Q: What does HSE06 give for Cu2HfBr6 in R-3?
A: The theoretical electronic band gap is 2.90 eV.

Task: estimate the PBE result for Ta2OsB2 in P4/mnc.
Answer: volume per atom 12.0 Å^3/atom

Q: What does PBE give for argentic oxide in P4/mmm?
A: The heat of formation is 0.18 eV atom⁻¹.
In the lab, Ag2O2 (P21/c) shows a formation enthalpy of -5.8 kcal/mol, or -0.0629 eV/atom (298 K).

Q: What does r2SCAN+rVV10 give for Ca2Pb in Pnma?
A: The G-modulus is 18 GPa and the modulus of elasticity is 46 GPa.

Q: What does r2SCAN give for Na3Mn3Ge2Te8 in R-3m?
A: The theoretical electronic band gap is 0.00 eV.

Task: estimate the r2SCAN result for Co3PtH in Pm-3m.
Answer: volume per atom 9.9 Å^3/atom

Task: estimate the r2SCAN+rVV10 result for chromium(IV) fluoride in Fdd2.
Answer: theoretical min. direct gap 0.50 eV

Task: estimate the r2SCAN result for rubidium auride oxide in Cmcm (NSP calculation).
Answer: crystallographic density D_x 4.84 g/cm³ and energy of cohesion 2.46 eV atom⁻¹

Task: estimate the r2SCAN+U result for MnV2O7 in P2_1/m.
Answer: crystallographic density D_x 3.92 g/cm³ and ΔE vs. competing phases 69 meV per atom

Task: estimate the HSE06 result for LiTiO2 in I4_1/amd.
Answer: theoretical min. direct gap 0.96 eV

Q: What does r2SCAN+U give for Li5Fe3F12 in P1 (remark: the magnetic order is undecided)?
A: The maximum local moment m_max is 4.04 μ_B, the saturation magnetisation μ_0M_s is 0.28 T and the energy gain of the FM state over the most stable alternative spin configuration is -20 meV per magnetic atom.

Task: estimate the HSE06 result for Mg2NBr in R-3m.
Answer: theoretical electronic band gap 3.29 eV